{"compound": "AgMg2InTe4", "space_group": "I-42m", "method": "DFT (PBEsol)", "shear modulus of elasticity [GPa]": 13, "Young's modulus of elasticity [GPa]": 34}
{"compound": "Ca5MgO6", "space_group": "No. 12", "method": "DFT (r2SCAN)", "cell volume per atom [Å³ per atom]": 13.1}
{"compound": "Ge7CF32", "space_group": "No. 217", "method": "DFT (r2SCAN)", "formation energy per atom [eV/atom]": -2.45}
{"compound": "AgZn2GaS4", "space_group": "No. 121", "system": "neutral vacancy on the sulfur sublattice (VS)", "method": "DFT (r2SCAN)", "change in net magnetic moment per vacancy [μB]": 0.00}
{"compound": "CdIn2GeAs4(1 0 2) slab", "space_group": "No. 82", "method": "DFT (r2SCAN)", "remark": "on the second side of (102), nearest to As and Ge", "kinetic barrier to dissociative adsorption of H2 gas with the r2SCAN meta-GGA [eV]": 0.591, "ETS(H2 dissociation, r²SCAN) [eV]": 0.59}
{"compound": "DyBiSe3", "space_group": "No. 160", "method": "r2SCAN+rVV10", "particle elongation (Gibbs–Wulff construction)": 1, "proportion of the equilibrium particle surface occupied by the dominant facet type [%]": 59}
{"compound": "CaAsS3", "space_group": "No. 12", "method": "r2SCAN+rVV10", "net spin moment [μB/atom]": 0.00}
{"compound": "RaSr3Ca4Co4(PO4)8", "space_group": "No. 1", "method": "r2SCAN+U", "formation energy per atom [eV/atom]": -2.82}
{"compound": "Ni4TiGeO8", "space_group": "No. 216", "method": "r2SCAN+U+rVV10", "cell volume per atom [Å³ per atom]": 10.1}
{"compound": "NiPt5", "space_group": "No. 65", "method": "DFT (r2SCAN)", "ρ_calc [g cm⁻³]": 19.46, "energy relative to competing phases [meV/atom]": -3, "energy of cohesion [eV/atom]": 5.58, "DOS at the Fermi level [per eV per atom]": 1.03}
{"compound": "Fe5Ga3Ge2", "space_group": "Cmcm", "system": "(010) surface", "method": "DFT (r2SCAN)", "E_surf [J/m^2]": 1.45}
{"compound": "ThCu3(10-10) slab", "space_group": "No. 194", "method": "the study of adsorption in HSE06+D4 (starting from r2SCAN's structures)", "adsorption energy ΔE_H calculated with HSE06+D4 [eV]": -0.67}